r2SCANh gives LuBiO₃ (R3̄) a ΔHf of -2.48 eV per atom.